Calculated properties

| Crystal | Space group | Case | Functional | Remark | Result |
|---|---|---|---|---|---|
| tetragonal titanium trialuminide | I4/mmm | Ar diffusing interstitially, in its equilibrium configuration Ar kicks out a host Al atom and occupies its site | r²SCAN+rVV10 on rescaled r²SCAN geometries | not checked against measurements; the lowest interstitial has a host atom off its site, which may take a high barrier to reach; in the undisturbed crystal it would dissolve less, bind to vacancies much more strongly and perhaps move faster; reaching this path from the most stable site may cost more | migration barrier for diffusion in three dimensions (without zero-point energy) 1.88 eV; migration barrier for diffusion in three dimensions (with zero-point energy from r2SCAN) 1.89 eV |
| Ga2O3 in the amorphous phase | - | H atom (of a hydroxyl; nearest O at 0.976 and 1.94 Å; its O has Ga at 1.88 Å (which has 4 O), Ga at 1.94 Å (5 O)) at interstitial H (charge +1; as a hydroxyl; nearest metals Ga at 2.5 Å, Ga at 2.5 Å, Ga at 2.8 Å, Ga at 2.9 Å and Ga at 3.2 Å) | LAK on r²SCAN geometries | such values missed their lab check, which had only other elements; a learned potential made the glass; includes a lasting rearrangement of the glass | quadrupole coupling C_Q of ²H 0.261 MHz; field-gradient asymmetry η 0.04 |